| Compound | Space group | Method | Formation enthalpy [eV atom⁻¹] |
|---|---|---|---|
| AlZrTe | P4/nmm | r2SCAN | -0.68 |
| CsC4Bi | P-3m1 | PBEsol | -0.14 |